First-principles data

| formula | system | method | remark | result |
|---|---|---|---|---|
| Cu in place of one Ru atom in the top plane of the stepped Ru(10-15) surface | - | RPBE on rescaled rev-vdW-DF2 geometries | the same calculation in rev-vdW-DF2 missed its lab check on pure metals | substitution energy (Cu taken from solid Cu, Ru returned to solid Ru) -0.30 eV; segregation energy (from the like site 3.9 Å deep, negative if this site is favored) -1.08 eV |
| O in place of one Ni atom 5.0 Å below the Ni/Si-terminated NiSi(010) surface | axes b < a < c, O relaxes off the site | BEEF-vdW on rescaled rev-vdW-DF2 geometries | the same calculation in rev-vdW-DF2 missed its lab check on pure metals | substitution energy (O taken from gaseous H2O minus H2, Ni returned to ferromagnetic solid Ni) 2.42 eV |
| one As atom filling a single Ta vacancy 4.2 Å beneath the Si-terminated (10-12) facet of TaSi$_2$ | - | RPBE on rescaled rev-vdW-DF2 geometries | the same calculation in rev-vdW-DF2 missed its lab check on pure metals; metastable, as a structure with a displaced host atom lies lower | substitution energy (As taken from gaseous AsH3 minus 3/2 H2, Ta returned to solid Ta) 3.86 eV |
| B in place of one Si atom 0.5 Å below the Si/Ti-terminated C54-TiSi2(131) surface | axes a < b < c | rev-vdW-DF2 | this method missed its lab check on pure metals; a host atom moved far off its site | substitution energy (B taken from gaseous BH3 minus 3/2 H2, Si returned to solid Si) -0.26 eV; segregation energy (from the like site 4.6 Å deep, negative if this site is favored) -0.86 eV |
| C_Al in RuAl(110) (Al/Ru-terminated, site depth 4.2 Å) | relaxed C position: off-site | r²SCAN+rVV10 on rescaled rev-vdW-DF2 geometries | the same calculation in rev-vdW-DF2 missed its lab check on pure metals; the slab may have a lower magnetic state | substitution energy (C taken from gaseous CH4 minus 2 H2, Al returned to solid Al) 5.19 eV |
| single bromine solute atom on a substitutional site 2.2 Å below the (110) surface of niobium | - | RPBE on rescaled rev-vdW-DF2 geometries | the same calculation in rev-vdW-DF2 missed its lab check on pure metals | substitution energy (Br taken from gaseous HBr minus ½ H2, Nb returned to solid Nb) 2.73 eV; segregation energy (from the like site 4.6 Å deep, negative if this site is favored) 0.53 eV |
| Mo in place of one Si atom 4.4 Å below the Si-terminated tetragonal WSi2(112) surface | - | r²SCAN+rVV10 on rescaled rev-vdW-DF2 geometries | the same calculation in rev-vdW-DF2 missed its lab check on pure metals | substitution energy (Mo taken from solid Mo, Si returned to solid Si) 2.26 eV |
| Al at an Hf site in a-Hf$_{41}$Si$_{11}$N$_{48}$ | averaged over sites | r2SCAN meta-GGA | not checked against measurements; a learned potential made the glass | substitution energy (against bulk Al and bulk Hf) 1.81 eV |
| stepped Rh(211) with one top-plane Rh atom replaced by Ag | - | r²SCAN+rVV10 on rescaled rev-vdW-DF2 geometries | the same calculation in rev-vdW-DF2 missed its lab check on pure metals; the slab may have a lower magnetic state | substitution energy (Ag taken from solid Ag, Rh returned to solid Rh) -0.41 eV; segregation energy (from the like site 4.5 Å deep, negative if this site is favored) -1.59 eV |
| single B_Al defect 2.3 Å beneath the Al-terminated (001) surface of θ-CuAl$_2$ | relaxed B position: off-site | rev-vdW-DF2 | this method missed its lab check on pure metals; metastable, as a structure with a displaced host atom lies lower | substitution energy (B taken from gaseous BH3 minus 3/2 H2, Al returned to solid Al) 0.97 eV |
| S in place of one Ir atom 3.8 Å below the Ir(100) surface | - | BEEF-vdW on rescaled rev-vdW-DF2 geometries | the same calculation in rev-vdW-DF2 missed its lab check on pure metals; the real surface reconstructs, unlike this one | substitution energy (S taken from gaseous H2S minus H2, Ir returned to solid Ir) 2.60 eV |
| Sc in place of one Si atom 4.5 Å below the Si-terminated CoSi2(111) surface | - | RPBE on rescaled rev-vdW-DF2 geometries | the same calculation in rev-vdW-DF2 missed its lab check on pure metals; the thin clean slab is slightly more stable with its upper planes slid | substitution energy (Sc taken from solid Sc, Si returned to solid Si) 0.45 eV; segregation energy (from the like site 6.1 Å deep, negative if this site is favored) 0.03 eV |